the gas-phase dissociative ionization e⁻ + SiMeI3 → SiMeI2 + I⁺ + 2 e⁻ was studied in ωB97M-V//ωB97X-D3(BJ) (remark: not checked against measurements), where its thermochemical threshold energy at 0 K equals 13.36 eV.